PdNiPtSi2 (space group Pmc21) by HSE → volume per atom 13 Å³ per atom
tetragonal La4YSn3 intermetallic (space group I4/mcm) by GGA-PBEsol → volume per atom 30 Å³ per atom
Ca2MgCu4Ga3 (space group C222), Au substituting for Cu (site 2 of 3), 1 in 12 by PET-MAD-S 1.6 (machine-learned potential) → ΔE_sub -0.6 eV
tetragonal MnNiCu2 intermetallic (space group I-4m2), neutral Ni antisite on the Mn site (NiMn), 32-atom cell by r²SCAN → density of states within about 0.4 eV of the Fermi energy 0.418 states/eV per atom, spin polarization near EF -17.61 %, net spin magnetic moment per cell 31.47 μ_B, highest spin moment of any atom 3.845 μ_B
cubic Ir2ZnGa intermetallic (space group Fm-3m), Sn on the Ga site (SnGa), 1 in 8 by HSE → ΔE_sub 0.7 eV
Ga2Al2TeSe3 (space group P3m1), neutral Se vacancy (site 2 of 6), 48-atom cell by rev-vdW-DF2 → calculated largest gap near EF 0.215 eV, calculated occupied-unoccupied gap 0.215 eV
trigonal Ba2BO3Br (space group P-3m1), Ge on the B site (GeB), 1 in 6 by AM05 → calculated largest gap near EF 1.943 eV, calculated occupied-unoccupied gap 0.547 eV
cubic MgPdAuZn intermetallic (space group F-43m), (110) facet, 13.3 Å film by r2SCAN+SOC → density of states within about 0.2 eV of the Fermi energy 0.386 states/eV per atom
monoclinic SnGe5Si8 (space group Cm), neutral Sn antisite on the Ge site (SnGe) (next to 1 Ge, 1 Si and 2 Sn), 28-atom cell, from the pure elements by GGA-PBEsol → formation energy E_f 0.5 eV
tetragonal Zr2ZnAl intermetallic (space group I4/mmm), (100) facet, 10.7 Å film by HSE → calculated energy band gap 0.0 eV
trigonal PtAuGa2 intermetallic (space group P-3m1), Pd on the Au site (PdAu), 1 in 9 by r2SCAN+SOC → density of states within about 0.4 eV of the Fermi energy 0.334 states/eV per atom
CuAl2-type Fe2B, Cd on the Fe site (CdFe), 1 in 16 by HSE (remark: doubtful: it includes the strain energy of another functional's geometry) → ΔE_sub 2.6 eV
monoclinic V4Cr3 intermetallic (space group Cm), (010) facet, 5.8 Å film by GGA-PBEsol → density of states within about 0.2 eV of the Fermi energy 1.468 states/eV per atom
tetragonal Cs2InBr4Cl (space group I4mm) by GGA-PBEsol → electron effective mass m* 0.50 m₀
CoNi2CuAl4 (space group P4mm), neutral Al-on-Co antisite, 32-atom cell, from the pure elements by PET-OMat-S (machine-learned potential) → formation energy E_f 1.8 eV
Ti2NbIn (space group P4/mmm), (110) surface, 7.1 Å film by r2SCAN+SOC → surface energy 1.8 J/m2